Calculations on the ligand transfer F* + Al(CH3)3 → CH3* + AlF(CH3)2, which hands CH3 to a top Al atom (originally bonded to 5 F; already with 1 CH3 in place of as many F) on five-coordinate site of α-AlF$_3$(01-12) (1.92 nm² surface cell) with r²SCAN+rVV10 yield a r(C-Al) at the TS, bond formed of 2.15 Å, a r(Al-F) at the TS, bond formed of 2.24 Å, an Al-C separation at the saddle point (bond broken in the reaction) of 2.16 Å, a F-Al separation at the saddle point (bond broken in the reaction) of 2.15 Å and a lower bound for the TS imaginary mode (magnitude) of 122 cm-1.